DFT results

HSE06 ΔSCF on r²SCAN geometries predicts that an O atom (of a hydroxyl; neighbours Zn at 2.09 Å (which has 4 O), In at 2.16 Å (6 O), Zn at 2.18 Å (6 O); H at 0.977 Å; 0.98 Å from the defect) at interstitial H (charge +1; as a hydroxyl; nearest metals Zn at 2.4 Å, Zn at 2.6 Å, In at 2.7 Å, In at 2.7 Å and In at 2.8 Å) in amorphous phase of In-Ga-Zn-O with 2:2:1 cation stoichiometry (remark: a learned potential made the glass; without the cell's charged background, about 0.2 eV higher per unit of positive charge) has a core-level O 1s binding-energy shift (relative to its element's mean in the defect-free film) of 1.58 eV.